Calculated properties

compound & symmetry & case & method & result \\
\hline
ordered Cd0.25Hg0.75S & Pm-3m, no. 221 & - & HSE06 & computed band gap 0.00 eV \\
Mg4In4Sn & I4/mmm & neutral In-on-Mg antisite, 27-atom cell & PBEsol & density of states within about 0.4 eV of the Fermi level 0.406 states/eV per atom \\